First-principles data

Calculations on Ti4Co2Ni3 [C2/m] with DFT-r2SCAN yield an E_f of -0.30 eV atom⁻¹.
Calculations on NaAg₂US₄ [I4̄m2] with DFT-r2SCAN yield an E_f of -1.02 eV atom⁻¹.
Calculations on CaMg₂Ir [Pnma] with DFT-r2SCAN yield an E_f of -0.39 eV atom⁻¹.
Calculations on BaPaTaO₆ [P3̄1c] with DFT-r2SCAN yield an E_f of -3.48 eV atom⁻¹.
Calculations on HfMn₅ [F4̄3m] with DFT-r2SCAN yield an E_f of -0.01 eV atom⁻¹.
Calculations on Sr₂Cu₄AuAs₃ [P4̄m2] with DFT-r2SCAN yield an E_f of -0.57 eV atom⁻¹.
With DFT-r2SCAN, we obtain for Ba₃U₄N₉ [R3̄m] an E_f of -1.47 eV atom⁻¹.
Calculations on KNaPaF₆ [P3̄] with DFT-r2SCAN yield an E_f of -3.72 eV atom⁻¹.
Calculations on Hf₄TaC₅ [I4/m] with DFT-r2SCAN yield an E_f of -1.04 eV atom⁻¹.
Calculations on PtSe₂Br₂ [C2/m] with r²SCAN+rVV10 yield an E_f of -0.38 eV atom⁻¹.
With DFT-r2SCAN, we obtain for Ba₆NiAu₃ [P2₁/c] an E_f of -0.45 eV atom⁻¹.
With DFT-r2SCAN, we obtain for Ta₂Ru₆C [Fm3̄m] an E_f of -0.32 eV atom⁻¹.
Calculations on Ac₂Ni₂I [P6̄m2] with r²SCAN+rVV10 yield an E_f of -0.74 eV atom⁻¹.
Calculations on K3LiZn2H8 [P-3m1] with DFT-r2SCAN yield an E_f of -0.31 eV atom⁻¹.
Calculations on Ca4CdTe5 [R-3m] with r²SCAN+rVV10 yield an E_f of -1.60 eV atom⁻¹.
Calculations on Y3FeTe [P21/m] with r²SCAN+rVV10 yield an E_f of -0.61 eV atom⁻¹.
With DFT-r2SCAN, we obtain for VPd6Cd [P4/mmm] an E_f of -0.31 eV atom⁻¹.
With DFT-r2SCAN, we obtain for Sr₃Co(CN)₃ [P6₃/m] an E_f of -0.73 eV atom⁻¹.
Calculations on NbMn3Pd12 [P4/mmm] with DFT-r2SCAN yield an E_f of -0.40 eV atom⁻¹.
With DFT-r2SCAN, we obtain for InW₄Se₈ [F4̄3m] an E_f of -0.50 eV atom⁻¹.
With DFT-r2SCAN, we obtain for CsH2PO2 [Pnma] an E_f of -1.44 eV atom⁻¹.
Calculations on Zr₂C [Pnma] with DFT-r2SCAN yield an E_f of -0.69 eV atom⁻¹.
With r²SCAN+rVV10, we obtain for HgIn₂ThBr₆ [P1] an E_f of -1.24 eV atom⁻¹.
Calculations on CrF₃ [P4/mbm] with r²SCAN+U yield an E_f of -3.02 eV atom⁻¹. When CrF3 (hexagonal, R-3c) is measured, the formation enthalpy is -1159 kJ/mol (298 K).